Computed values

With r2SCAN meta-GGA, we obtain for cubic CrPt6Cu in Fm-3m (at p = 2 GPa) a magnetization M of 0.36 μB per atom.

Calculations on cubic MgNbFeAl in F-43m with GGA-PBEsol yield an average volume per atom of 14.3 A^3/atom.

Calculations on orthorhombic ScV2BSi in Cmcm with GGA-PBE yield a magnetization M of 0.00 μB per atom.

Calculations on CdSnSb2 in Amm2 with r2SCAN meta-GGA yield an average volume per atom of 35.2 A^3/atom.

With TPSSh, we obtain for cubic Cs2InBiI6 in Fm-3m (-1.5% (111) biaxial strain) a theoretical E_g (direct) of 0.905 eV.

Calculations on monoclinic Cd4ZnSTeSe3 in C2 (+2.4% [010] uniaxial strain, lateral dimensions fixed) with r2SCAN meta-GGA yield a theoretical E_g (direct) of 0.950 eV.

With r2SCAN+D4, we obtain for trigonal Lu3Cu3SeS5 in P31m a hole effective mass m_h* harmonically averaged over directions of 0.528 m₀.

Calculations on V2Pt2S6TeSe in Cm (on the lattice of Nb2Pt2S6TeSe) with r2SCAN meta-GGA yield a magnetization M of 0.18 μB per atom.

Calculations on tetragonal Y2SiWO8 in I-4 with MACE-MPA-0 (machine-learned potential) (remark: without LO-TO splitting) yield an ω_max(Γ) of 874 cm^-1.

With r2SCAN meta-GGA, we obtain for TiAg5 in Cmmm an average volume per atom of 17.3 A^3/atom.

With SevenNet-l3i5 (machine-learned potential), we obtain for tetragonal CaTaNO2 in P4mm an average volume per atom of 13.5 A^3/atom.

Calculations on Au ((111) plane strained biaxially by +1.5%, remaining dimensions unchanged) with DFT-LDA yield a mean density of states in a window of roughly ±0.2 eV centred on E_F of 0.285 states/eV per atom, a mean carrier speed at the Fermi energy of 13.36 10⁵ m/s and an average in-plane stress (tensile positive) of 5.543 GPa.

Calculations on CoTeBr in P21/m with r2SCAN+rVV10 yield a ρ of 6.374 g/cm^3, a mean nearest-neighbor separation of 2.499 Å, an a-axis lattice constant of 5.985 Å, a lattice parameter b of 3.601 Å, a c-axis lattice parameter of 6.441 Å and a ∠(a, c) of the conventional cell of 90.71 degrees.

Calculations on orthorhombic TiHf2NbO8 in C222 with r2SCAN meta-GGA yield a magnetization M of 0.08 μB per atom.

Calculations on monoclinic Ba3Ga4Ge2 in C2/m (+1.5% (001) biaxial strain) with r2SCAN meta-GGA (remark: doubtful) yield a shortest Ba nearest-neighbour distance of 3.555 Å.

With r2SCAN+D4, we obtain for orthorhombic B3N2Sb in Fmm2 a theoretical E_gap of 0.00 eV.